Simulation summary

Ti2SnGeO8 [P-1] was studied in MACE-MPA-0 (machine-learned potential), where its volume equals 11 Å^3/atom. Within LDA+U, O6 Pb1 Sn1 Ti1 Zr1 [No. 25] is found to have a volume of 13 Å^3/atom.